Ba2Bi2Se5 (space group P-3m1), Te substituting for Se (next to 3 Bi), 1 in 20 by rVV10 => substitution energy 0.15 eV
PdPtNi4B2 (space group Amm2) by DFT-PBEsol => formation energy -0.27 eV per atom
Li2PtH6 (space group Fm-3m), (111) surface, 3.8 Å film by optB88-vdW => theoretical band gap 3.88 eV
SrLa2 (space group P-3m1), (10-10) surface, 9.8 Å film by HSE12s => work function 2.80 eV
AuIn2 (space group Fm-3m), Y substituting for Au, 1/8 substitution by r2SCAN+D3(BJ) => substitution energy 1.45 eV
SrSnF6(001) slab (space group Fm-3m), 8.7 Å slab by DFT (LDA) (remark: doubtful: it includes the strain energy of another functional's geometry) => surface energy 0.33 J/m²
ZrNiAuAl (space group P-3m1) by DFT-r2SCAN => formation energy -0.64 eV per atom
In3GaAl4As8 (space group Pm), neutral Al vacancy (site 1 of 4), supercell of 32 atoms by DD-r2SCANH => theoretical widest gap near the Fermi level 0.885 eV, theoretical gap between filled and empty levels 0.000 eV
Mg2SnZnO4 (space group Pm), Bi substituting for Sn, 1/4 substitution by mBEEF (remark: doubtful: it includes the strain energy of another functional's geometry) => substitution energy 1.59 eV
Mg2AuAg (space group P4/mmm) by r2SCAN+D4 => density of states within about 0.4 eV of the Fermi level 0.271 states/eV per atom
Mg2Ir5B2Ge (space group P4/mbm) by BEEF-vdW => density of states within about 0.4 eV of the Fermi level 0.169 states/eV per atom
Cs2AuBi (space group Cmcm), Te substituting for Bi, 1/8 substitution by DFT-r2SCAN => substitution energy -0.39 eV
K2LiSb (space group Cmcm), Na substituting for Li, 1/8 substitution by DFT-PBEsol => substitution energy 0.42 eV
Sc5SiS5 (space group C2/m), (100) surface, 5.5 Å film by DFT-HSE06 (remark: doubtful) => work function 3.87 eV
PtGaGe(110) slab (space group F-43m), 4.2 Å slab by DFT-HSE06 => density of states within about 0.2 eV of the Fermi level 0.301 states/eV per atom
MgPbSnSe3(11-20) slab (space group P3m1), 4.1 Å slab by DFT-PBEsol => theoretical band gap 1.87 eV
Li12Ta3BiO16 (space group R3m) by DFT-PBEsol => theoretical band gap 2.52 eV
Fe4Pt4Ni (space group I4/mmm) by HISS => density of states within about 0.2 eV of the Fermi level 0.248 states/eV per atom, spin polarisation near the Fermi level -9.66 %, largest spin moment on one atom 3.345 μB
NbW2 (space group P21/m) by DFT-HSE06 => density of states within about 0.4 eV of the Fermi level 0.392 states/eV per atom
Ca2NiZn7 (space group P-4m2), neutral Ca vacancy, 30 atoms per supercell, pure elements as reference by DFT-r2SCAN => formation energy 3.09 eV
PtAg(0001) slab (space group P-3m1), 9.5 Å slab by N12 => density of states within about 0.2 eV of the Fermi level 0.794 states/eV per atom
Mn2Fe2Co2GaAl (space group P-4m2), neutral Co vacancy, 32 atoms per supercell, pure elements as reference by optPBE-vdW (remark: doubtful: it includes the strain energy of another functional's geometry) => formation energy 0.94 eV
V6PdAl (space group Pm-3), neutral vanadium vacancy, supercell of 32 atoms by MS-PBEl => density of states within about 0.4 eV of the Fermi level 1.194 states/eV per atom
W3VS6Se2 (space group Imm2), neutral antisite S on the Se sublattice, supercell of 24 atoms by DFT (LDA) => density of states within about 0.4 eV of the Fermi level 0.303 states/eV per atom
Ca2MgZn3 (space group P63/mmc), Cu substituting for Mg, 1 in 6 by DFT-HSE06 => substitution energy 0.10 eV
CoAg4Al3 (space group Pmm2), Fe substituting for Co, 1 in 4 by WC (remark: doubtful: it includes the strain energy of another functional's geometry) => substitution energy 0.31 eV
Ba3CaNi (space group R-3m) by DFT-PBEsol => lattice constant a 8.556 Å, lattice constant c 10.44 Å
Ca3V2O8 (space group C2/m), Ir substituting for Ca (site 1 of 2), 1 in 12 by DFT-HSE06 (remark: doubtful: the cell's symmetry or starting geometry may have kept it from a lower structure) => substitution energy 8.22 eV
Al5NP4 (space group I-4) by DFT-HSE06 => volume 17.9 Å³ per atom
Ag2GeTe3 (space group Imm2) by MS0 => density of states within about 0.2 eV of the Fermi level 0.184 states/eV per atom
ScZrN2 (space group R-3m) by BEEF-vdW (remark: doubtful: it includes the strain energy of another functional's geometry) => formation energy -1.83 eV per atom
Mg2PdGa3 (space group P63/mmc), Cd substituting for Ga, 1/18 substitution by optPBE-vdW => density of states within about 0.4 eV of the Fermi level 0.289 states/eV per atom